Simulation summary

Compound; Symmetry; Case; Method; Remark; Result
portlandite CaH2O2; -; (0001) plane strained biaxially by +3%; PBE+D3(BJ); -; "strain energy 6.883 meV atom⁻¹; half-trace of the in-plane stress tensor (compression negative) 3.673 GPa"
nevskite (BiSe); -; (0001) plane strained biaxially by -1%; GFN1-xTB (tight binding); -; "strain energy 1.262 meV atom⁻¹; half-trace of the in-plane stress tensor (compression negative) -0.744 GPa"
InGa3Te4; P3m1; +3% biaxial strain in the (0001) plane, other dimensions held; MACE-MPA-0+D3(BJ) (machine-learned potential); -; "strain energy 13.96 meV atom⁻¹; half-trace of the in-plane stress tensor (compression negative) 2.247 GPa"
monoclinic ZrNb7; P2/m, monoclinic; (100) plane strained biaxially by -1.5%; GFN1-xTB (tight binding); doubtful: it relaxed to a cell whose proportions differ from the given one's by over 8%; "strain energy 3.357 meV atom⁻¹; half-trace of the in-plane stress tensor (compression negative) -2.330 GPa"
NbMoAl10; R-3; -3% uniaxial strain along [0001], other dimensions held; PET-OMat-S (machine-learned potential); -; "strain energy 11.49 meV atom⁻¹; uniaxial stress σ (positive in tension) -7.996 GPa"
trigonal ordered In0.5Ga0.5As; P3m1, trigonal; +3% biaxial strain in (11-20), no Poisson relaxation; PET-MAD-S 1.6 (machine-learned potential); -; "strain energy 19.42 meV atom⁻¹; half-trace of the in-plane stress tensor (compression negative) 3.814 GPa"
cubic SrTiO3; Pm-3m, cubic; (111) plane strained biaxially by -1.5%; PET-MAD-S 1.6 (machine-learned potential); -; "strain energy 6.306 meV atom⁻¹; half-trace of the in-plane stress tensor (compression negative) -5.758 GPa"
rhombohedral In3Al4P3As4; R3m, rhombohedral; under uniaxial strain of -0.8% in the [0001] direction; DFT-PBEsol; -; "strain energy 0.558 meV atom⁻¹; uniaxial stress σ (positive in tension) -0.933 GPa"